{"compound": "ordered Hf0.8Zr0.2Se2", "space_group": "C2/m, No. 12", "system": "isolated sheet, 1L", "method": "PBE0@PBE", "EA [eV]": 4.3}
{"compound": "Zr2AuAg", "space_group": "I4/mmm, No. 139", "system": "(1 0 0)-oriented surface, 6.3 Å thick film", "method": "r2SCAN meta-GGA", "E_vac − EF [eV]": 3.8}
{"compound": "Ti2NbAl9", "space_group": "Immm, No. 71", "system": "(0 0 1)-oriented surface, 17.2 Å thick film", "method": "r2SCAN+rVV10+SOC", "remark": "doubtful: it includes the strain energy of another functional's geometry", "surface energy per unit area [J/m2]": 2.1}
{"compound": "PbGe3Te12", "space_group": "I4/mmm, No. 139", "method": "PET-MAD-S 1.6 (machine-learned potential)", "G_VRH [GPa]": 16.49, "Hill-averaged Young's modulus [GPa]": 44.26, "highest Γ-point phonon frequency of the simulation cell [cm-1]": 139.6, "Poisson's ratio (Voigt–Reuss–Hill average)": 0.342}
{"compound": "AgBi2O3F", "space_group": "P2_1/m, No. 11", "system": "(0 1 0)-oriented surface, 3.5 Å thick film", "method": "DFT (PBEsol)", "surface energy per unit area [J/m2]": 0.3}
{"compound": "NiAgBi2", "space_group": "P-3m1", "system": "(11-20) surface, 12.9 Å film", "method": "DFT-LDA", "remark": "doubtful", "density of states N(E) averaged over approximately EF ± 0.2 eV [states/eV per atom]": 0.458}
{"compound": "HgGa2S2Se2", "space_group": "C2, No. 5", "system": "Au_Hg defect, 1 of 5 replaced", "method": "r2SCAN meta-GGA", "unit-cell parameter a [Å]": 7.995, "unit cell dimension b [Å]": 10.41, "c lattice constant [Å]": 5.656, "avg. dopant–NN distance (4 neighbors) [Å]": 2.534, "volume change per atom [%]": -0.534}
{"compound": "Rb2CuAuCl2Br4", "space_group": "I4/mmm, No. 139", "system": "Se_Br defect, 1 of 12 replaced", "method": "HSE06 hybrid DFT", "remark": "doubtful", "calculated largest eigenvalue gap in the neighborhood of the Fermi level [eV]": 1.656}
{"compound": "PtAg5", "space_group": "P4/mmm, No. 123", "method": "r2SCAN meta-GGA", "formation enthalpy [eV per atom]": 0.0}
{"compound": "WGe2", "space_group": "I4/mmm", "system": "(101) surface, 15.3 Å film", "method": "TASK", "density of states N(E) averaged over approximately EF ± 0.2 eV [states/eV per atom]": 0.354}
{"compound": "Ti6SiC2N2", "space_group": "C2/m, No. 12", "method": "r2SCAN meta-GGA", "D_calc [g cm⁻³]": 4.651, "mean NN distance [Å]": 2.115, "unit-cell parameter a [Å]": 5.364, "unit cell dimension b [Å]": 9.672, "c lattice constant [Å]": 5.383, "β angle of the conventional unit cell [deg]": 110.1}
{"compound": "ScHfN", "space_group": "P3m1, No. 156", "system": "(11-20)-oriented surface, 4.8 Å thick film", "method": "rMS-RPBEl", "remark": "doubtful: it includes the strain energy of another functional's geometry", "surface energy per unit area [J/m2]": 1.9}